Simulation summary

DFT (PBEsol) run on CsRbAgCl7 (I-4m2, #119) (remark: doubtful: the cell and its end members may not have kept one structure) finished: energy of mixing from Cs2AgCl7 and Rb2AgCl7 in the I4/mmm structure = 0.431 meV/atom